Computed values

compound	symmetry	system	functional	remark	result
the reaction CH2CO* → CH2C* + O* on Pt(111)	-	-	r2SCAN+rVV10//rev-vdW-DF2	not checked against measurements	reaction energy (each species adsorbed separately) 0.37 eV
dehydrated amorphous SiO₂ with strained, exposed Si sites and 1.4 free OH/nm²	-	C atom (bonded to 3 H and S) of intact adsorbed MeSO3H, adsorbate coverage of 0.69 per nm²	r2SCAN+rVV10	one small patch, and a learned potential made the glass; the surface is metastable, as it has a lower form; at best metastable, as a reacted form is lower	bond length C-H 1.09 Å; bond length C-S 1.76 Å; height above the adsorbate-free surface's top heavy atom 0.4 Å
van der Waals heterostructure of monolayer ZrSe₂ on polar monolayer In₂S₃ (α-In₂Se₃ structure)	-	1×1 top layer, 1×1 polar bottom layer strained to fit, its intrinsic dipole pointing to ZrSe₂ above its fourfold side	rev-vdW-DF2	not checked against measurements	valence band maximum relative to the vacuum above -5.552 eV; conduction band minimum relative to the vacuum above -5.361 eV
pristine Ru(0001)	-	tetrakis(ethylmethylamido)hafnium adsorbed on a full inhibitor layer of 3-hexyne (bound by hexyne → C6H9* + ½ H2; 3.2 per nm²), less one molecule per cell,, 1.57 nm² supercell	rev-vdW-DF2//r2SCAN+rVV10	not checked against measurements	molecular adsorption energy (negative if bound) -0.62 eV
zinc blende aluminum phosphide	F4̄3m	Sn incorporated on the P sublattice (Sn(P)), defects of charge -1 at 1×10²⁰ cm⁻³, 300 K, single-mode relaxation time approximation, no scattering by free electrons or holes	HSE06 (partly with r2SCAN force constants) + T-matrix and Boltzmann transport	the same calculation in r2SCAN missed its lab check on dopants that give free carriers; the defect's scattering is probably a little low	phonon frequency (below which 50% of the heat is carried) 3.6 THz; phonon mean free path (below which 50% of the heat is carried) 93 nm
Pca2₁ ZrO₂ with 12.5% Ga on cation sites, compensated by vacancies on 3.12% of O sites	-	(111) film, +2% biaxial strain, one Zr₂₈Ga₄O₆₂ SQS	GGA-PBEsol	not checked against measurements; the polar phase is strongly distorted	lattice constant a 5.278 Å; lattice constant b 5.049 Å; lattice constant c 5.125 Å
isolated neutral Li–Xe diatomic system	-	pair potential normalized to the Coulomb repulsion of the bare nuclei, lowest electronic state obtained	scalar-relativistic r2SCAN	not checked against measurements	screening function (0.1 Å apart) 0.461; screening function (0.125 Å apart) 0.399; screening function (0.15 Å apart) 0.350; screening function (0.2 Å apart) 0.277; screening function (0.25 Å apart) 0.220; screening function (0.3 Å apart) 0.176
aqueous cleavage of the Si-O bond of Si(OSiH3)2(SiH3)-OSiH3 (a cluster model of silicon's native oxide) by HF	-	3 extra explicit H2O, [etchant] = 1 M, associative pathway	PBE0-D3(BJ)/SMD//B3LYP-D4	this method missed its lab check; the change with temperature is unreliable	log10 of the Eyring rate per bond in s⁻¹ (80 °C, 1 mol/L of etchant) 1.9